Calculated properties

hydrogen interstitial near the heterointerface of an amorphous HfO2 film on amorphous SiO2 (distance to interface 1 = 0.8 Å, in a-HfO2, CN(O) = 1 at q = +1, CN(Hf) = 2 at q = -1) was studied in DFT-r2SCAN (remark: one site in one model; the same calculation in HSE06 missed its lab check), where its transition level above valence band of amorphous HfO2 (+1/-1) equals 2.81 eV.